Simulation summary

Within DFT-r2SCAN, B₄FeYb in Pbam is found to have a mean Bader basin volume (Yb) of 12.2 Å³, a mean Bader basin volume (Fe) of 9.5 Å³ and a mean Bader basin volume (B) of 8.3 Å³.
MoW in Imma was studied in DFT-r2SCAN, where its mean Bader basin volume (W) equals 16.5 Å³ and its mean Bader basin volume (Mo) equals 15.1 Å³.
AgCl₂F₄Ir in C2/m was studied in DFT-r2SCAN, where its mean Bader basin volume (Ag) equals 19.4 Å³, its mean Bader basin volume (Ir) equals 12.0 Å³, its mean Bader basin volume (Cl) equals 24.6 Å³ and its mean Bader basin volume (F) equals 13.9 Å³.
Ce2Ni3Os in R-3m was studied in DFT-r2SCAN, where its mean Bader basin volume (Ce) equals 17.8 Å³, its mean Bader basin volume (Ni) equals 13.3 Å³ and its mean Bader basin volume (Os) equals 19.0 Å³.
Within DFT-r2SCAN, F₈H₂K₂Rh in P2₁/c is found to have a mean Bader basin volume (K) of 19.2 Å³, a mean Bader basin volume (Rh) of 10.5 Å³, a mean Bader basin volume (H) of 1.0 Å³ and a mean Bader basin volume (F) of 16.1 Å³.
NbPd3 in P63/mmc was studied in DFT-r2SCAN, where its mean Bader basin volume (Nb) equals 12.8 Å³ and its mean Bader basin volume (Pd) equals 16.1 Å³.
IrRhScY in F4̄3m was studied in DFT-r2SCAN, where its mean Bader basin volume (Y) equals 13.3 Å³, its mean Bader basin volume (Sc) equals 10.4 Å³, its mean Bader basin volume (Rh) equals 22.6 Å³ and its mean Bader basin volume (Ir) equals 26.7 Å³.
AlBa₂PSi in P2₁/m was studied in r²SCAN+rVV10, where its mean Bader basin volume (Ba) equals 30.5 Å³, its mean Bader basin volume (Al) equals 13.3 Å³, its mean Bader basin volume (Si) equals 48.9 Å³ and its mean Bader basin volume (P) equals 37.6 Å³.
BiCu₂GaSe₄ in I4̄2m was studied in r²SCAN+rVV10, where its mean Bader basin volume (Bi) equals 28.9 Å³, its mean Bader basin volume (Cu) equals 15.6 Å³, its mean Bader basin volume (Ga) equals 15.0 Å³ and its mean Bader basin volume (Se) equals 29.7 Å³.
Within DFT-r2SCAN, CrRu₅Zr₆ in Immm is found to have a mean Bader basin volume (Zr) of 13.5 Å³, a mean Bader basin volume (Cr) of 16.6 Å³ and a mean Bader basin volume (Ru) of 22.3 Å³.
Within r²SCAN+rVV10, C11H11ClO3 in P21 is found to have a mean Bader basin volume (C) of 10.0 Å³, a mean Bader basin volume (H) of 6.2 Å³, a mean Bader basin volume (O) of 15.8 Å³ and a mean Bader basin volume (Cl) of 28.3 Å³.
C₈H₁₅NO₂ in P1̄ was studied in r²SCAN+rVV10, where its mean Bader basin volume (C) equals 7.4 Å³, its mean Bader basin volume (H) equals 5.5 Å³, its mean Bader basin volume (O) equals 16.7 Å³ and its mean Bader basin volume (N) equals 12.6 Å³.